When the dissociation of adsorbed SiH$_{3}$Cl into adsorbed SiH$_{3}$ and Cl on the Br-covered, Si-terminated TaSi$_{2}$(10-12) surface (7.9 Br nm⁻²) (slab cell with a surface area of 1.53 nm²) is calculated with harmonic transition-state theory on r2SCAN+rVV10//rev-vdW-DF2 (remark: the same calculation in rev-vdW-DF2 missed its lab check on clean surfaces' barriers; the surface itself rearranges; the layer rearranges into a lower form than its reference; an adsorbed state may be short-lived; the layer has a lower arrangement that the search missed; the layer rearranges into a higher form than its reference, and a lower one may exist; may include a further rebuilding of the surface), the log10 of the backward rate constant in s⁻¹ (300 °C, per site at unit coverages) is 5.2.
When a top Al atom (originally bonded to 3 F and 3 O) carrying 3 OCH3 (the surface has 3 F fewer) on fluorinated alpha-Al$_{2}$O$_{3}$(0001), 10.2 F/nm² (rebuilt surface structure, A$_{cell}$ = 1.37 nm²) is calculated with r2SCAN+rVV10 (remark: the surface has many rebuilt forms, and lower ones may exist), the outward displacement of the Al atom is 0.08 Å.
We ran optB88-vdW//rev-vdW-DF2 on the decomposition of adsorbed Ir(acac)3 to adsorbed Ir(acac)2 and adsorbed acetylacetonate on the iridium (211) surface precovered with 2.2 boron atoms per square nanometer (1.82 nm² cell, acac: acetylacetonate) (remark: the same calculation in rev-vdW-DF2 missed its lab check on clean surfaces' barriers; DFT didn't follow the whole path; the clean surface's value is doubtful) and found that its energy of the transition state less that on the clean surface, both relative to the gas is -0.23 eV.
When Sn diffusion along the Σ3(111)[1-10] symmetric tilt GB in fcc Rh is calculated with RPBE (remark: the same calculation in r2SCAN missed its lab check), the energy of the substitutional Sn above the most stable state of Sn there is 0.00 eV and the energy of the pair of substitutional Sn and a vacancy on Rh sites above the most stable state of Sn there is 1.23 eV.
When the reaction H$_{2}$* + I* → HI* + H* on Al/Sc-terminated Al$_{3}$Sc(111) precovered with 6.0 I per nm² (slab cell with a surface area of 1.16 nm²) is calculated with optB88-vdW//rev-vdW-DF2 (remark: the same calculation in rev-vdW-DF2 missed its lab check on clean surfaces' barriers; the barrier may be too high, as the path starts above the reactants' lowest state; it binds differently on the clean surface), the energy of the transition state less that on the clean surface, both relative to the gas is 0.57 eV.
We ran HSE06 + one-dimensional multiphonon theory on Nb on Hf's site next to Si on Hf's site in monoclinic HfO2 (space group P21/c) (net spin 2 μB at charge -1 and 1 μB at charge -2, in a metastable form at charge -2) (remark: such values missed their lab check badly, and real capture can be far faster) and found that its direct multiphonon capture cross-section at 300 K (electron capture at charge -1) is 3e-17 cm², its direct multiphonon capture cross-section at 150 K (electron capture at charge -1) is 3.3e-18 cm², its direct multiphonon capture cross-section at 450 K (electron capture at charge -1) is 8.8e-17 cm², its direct multiphonon capture coefficient at 300 K (electron capture at charge -1) is 2.8e-10 cm³/s and its activation energy of the capture cross-section near 300 K (electron capture at charge -1) is 0.08 eV.
We ran ωB97X-D3(BJ) on the protonolysis reaction NbI5 + (CH3)2NNH2 → Nb(CH3N(CH3)NH)I4 + HI in the gas phase and found that its activation entropy at 298 K and 1 bar (from separated reactants, singlet path) is -201.5 J/(mol K) and its zero-point contribution to the activation enthalpy (from separated reactants, singlet path) is 3.1 kJ/mol.
When GaN (wurtzite), Zn content 16.7% and Ti content 16.7% of cation sites (ε = -2% (biaxial), (0001) film, Ga$_{32}$Zn$_{8}$Ti$_{8}$N$_{48}$ SQS supercell, collective wurtzite-to-wurtzite inversion via the layered-hexagonal geometry) is calculated with r2SCAN (remark: not checked against measurements), the switching barrier is 507.6 meV per formula unit, the energy of the reversed state relative to the start, with the dopants left in place is 0.1 meV per formula unit and the spontaneous polarization (half the charge switched along c) is 137.8 μC/cm².